First-principles data

With vdW-DF-C09, we obtain for an Al-on-Zn substitution (Al_{Zn}) in AuZnP₃ (C2/m, No. 12) (Al doping level: 16.7%) a density of states within about 0.4 eV of the Fermi energy of 0.258 states/eV per atom.
With PBEsol, we obtain for MoWCSi (P31m, No. 157) a density of states within about 0.4 eV of the Fermi energy of 0.432 states/eV per atom and a ΔE_mix vs. P-6m2 Mo₂CSi and P-6m2 W₂CSi of -3.827 meV atom⁻¹.
With r2SCAN+SOC, we obtain for Hf substituting for Nb in TiNbRu4Al2 (R-3m) (1 in 4) (remark: doubtful) a density of states within about 0.4 eV of the Fermi energy of 0.534 states/eV per atom.
Calculations on a Cu substitutional (Cu_{Fe}) in ferrite (Fe) (substituted fraction x = 1/32) with PBE yield a density of states within about 0.4 eV of the Fermi energy of 0.956 states/eV per atom, a near-EF spin polarization of 18.71 %, a total spin moment ms of the cell of 68.7 μ_B and a largest single-site spin moment (m_max) of 2.247 μ_B.
Calculations on a Bi-on-vanadium substitution (Bi_{V}) in Ti₂VCN₂ (P-3m1, No. 164) (substituted fraction x = 1/4) with r2SCAN yield a density of states within about 0.4 eV of the Fermi energy of 0.368 states/eV per atom, a near-EF spin polarization of 37.27 %, a total spin moment ms of the cell of 5.271 μ_B and a largest single-site spin moment (m_max) of 1.708 μ_B.
With LDA (VWN), we obtain for Se substituting for Sb (next to 3 Al and 1 Ga) in Ga3AlAsSb3 (P3m1) (16.7% Se) a density of states within about 0.4 eV of the Fermi energy of 0.155 states/eV per atom.
Calculations on a Zr-on-Th substitution (Zr_{Th}) in ThRhGa (P-62m, No. 189) (Zr doping level: 16.7%) with PBEsol yield a density of states within about 0.4 eV of the Fermi energy of 0.660 states/eV per atom.
With PBE, we obtain for LaPt₅ (P6/mmm, No. 191) a density of states within about 0.4 eV of the Fermi energy of 0.700 states/eV per atom.